{"formula": "SiO2 on Si(001) (model 3)", "case": "Si dangling bond (backed by three Si, a centre of the Pb family) near the interface, 0.9 Å into the Si from interface 1, total charge 0, reaction: Si-H + HCl → Si-Cl + H2", "xc": "HISS", "remark": "one path at one site in one model; not checked against measurements", "forward activation energy [eV]": 1.09, "energy of the transition state relative to the final state [eV]": 1.83, "ΔE = E_final − E_initial [eV]": -0.74}